Simulation summary

Within rev-vdW-DF2, the reaction SiF4* → SiF3* + F* on Si-terminated Mo3Si(110) precovered with 14.8 Si per nm² (1.35 nm² cell) (remark: not checked against measurements; the surface itself rearranges; the layer rearranges into a higher form than its reference, and a lower one may exist; an adsorbed state may be short-lived; the layer has a lower arrangement that the search missed) is found to have a reaction energy E$_{rxn}$, non-interacting separate adsorbates of -0.44 eV.
Within r2SCAN+rVV10//rev-vdW-DF2, Ru(CH3CH(CH2)CH3)Cl3* + H* → RuCl3* + CH3CH(CH3)CH3* on the Al/Ru-terminated RuAl(110) surface (remark: this method puts whole depositions too far uphill; the slab's lower magnetic state isn't used) is found to have a reaction energy E$_{rxn}$, non-interacting separate adsorbates of 0.72 eV.
Within rev-vdW-DF2, CH$_{3}$N(CH$_{3}$)CH$_{2}$CHN(CH$_{3}$)CH$_{3}$* dissociation to CH$_{3}$N(CH$_{3}$)CH$_{2}$CH* + N(CH$_{3}$)$_{2}$* on NiAl(100)-Al (remark: not checked against measurements) is found to have a reaction energy E$_{rxn}$, non-interacting separate adsorbates of -1.37 eV.
Within r2SCAN+rVV10, the ligand transfer F* + AlCl(CH3)2 → Cl* + AlF(CH3)2, which hands Cl to the added Al atom (originally bonded to 5 F; already with 1 Cl in place of as many F) on α-AlF$_{3}$(01$\bar{1}$2) with an added AlF$_{3}$ monomer (in-plane supercell area: 1.92 nm2) is found to have a length of the Cl–Al bond formed in the reaction, in the product geometry of 2.35 angstrom.
initially bare InP(110), after adsorbing 5.4 Br per nm² (1.47 nm² cell) was studied in r2SCAN+rVV10 (remark: a rebuilt layer, which a real surface needn't reach; from a provisional projection), where its mean ICOHP per Br–In bond, added Br with 1 In neighbours equals -5.48 eV and its ICOBI bond index of the Br–In bonds, averaged over added Br with In coordination number 1 equals 0.91.
gaseous MoCl5(NH2) (name: amidopentachloromolybdenum) was studied in binary-encounter-Bethe (BEB) theory on G0W0 levels//ωB97X-D3(BJ) (remark: not checked against measurements), where its peak total electron-impact ionisation cross-section equals 25.4 Å² and its electron energy E$_{max}$ at peak ionization cross section equals 69 eV.
Within r2SCAN+rVV10, a single Re adatom on bare θ-TaN(0001), ending in Ta (remark: this method missed its lab check on barriers; the slab's magnetism may be an artefact) is found to have a hopping barrier along the easiest diffusion direction of 0.333 eV.
Within HSE06 on r2SCAN geometries, an O atom (bonded to 1 In and 2 Ga; 3.08 Å from the defect) at an O vacancy (charge +2; the missing O was bonded to 1 In, 1 Ga and 2 Zn; nearest metals Zn at 2.2 Å, Ga at 2.3 Å, Zn at 2.4 Å, In at 2.6 Å and Zn at 3.4 Å) in In-Ga-Zn oxide (amorphous, 2:1:3 metal atomic ratio) (remark: such values missed their lab check; a learned potential made the glass) is found to have a C_Q(¹⁷O) of 5.69 MHz.
Within LAK on r2SCAN geometries, an O atom (bonded to 2 In and 1 Zn; 3.17 Å from the defect) at interstitial H (charge -1; as H on metal; nearest metals Zn at 1.7 Å, In at 2.1 Å, In at 3.0 Å, Zn at 3.3 Å and In at 3.9 Å) in amorphous indium-zinc oxide (2:1 In:Zn) (remark: such values missed their lab check; a learned potential made the glass; usually not the lowest form at this charge) is found to have a C_Q(¹⁷O) of 4.97 MHz.
A Cd substitutional on Mg in MgO (magnesium oxide) (net magnetization 1 μB (q = +1), 0 μB (q = 0)) was studied in HISS (remark: such values missed their lab check), where its vertical transition energy for radiative electron capture, initial charge state +1 equals 6.25 eV and its E$_{abs}$ for hole photoemission to the valence band from q = +1 (vertical) equals 1.56 eV.
A C atom (bonded to 2 H and 2 C; one of 2 alike) of intact adsorbed BuNH2 on 0.25 ML O(hcp)/Ru(0001)-(2×2) (adsorbed at an areal density of 0.99/nm²) was studied in PBEsol ΔSCF on r2SCAN+rVV10 geometries (remark: not checked against measurements; the hole is probably overscreened in this small cell), where its core-level C 1s binding-energy shift (relative to C bonded to 2 H and 2 C in gaseous BuNH2, a mean over 2 such atoms, after adding the adsorbate-free surface's work function) equals -0.43 eV.
Within rev-vdW-DF2, the band of the bend of OH bonded to Ga and Si (the lower in wavenumber of 2 such; one mode per cell) at the reacting site after the step O-SiH2(NHtBu)* + H2O → O-SiH2(OH)* + tBuNH2 (earlier: SiH2(NHtBu)2 binds at O-H and loses NHtBu as tBuNH2) on amorphous InGaZnO$_{4}$ with 6.9 OH/nm² (slab model with a cell area of 1.2 nm²) (remark: such values missed their lab check in r2SCAN+rVV10; one small patch, and a learned potential made the glass; the product may have lower forms; less sure, as it couples to atoms that were held) is found to have a harmonic frequency ω of 418 cm^-1.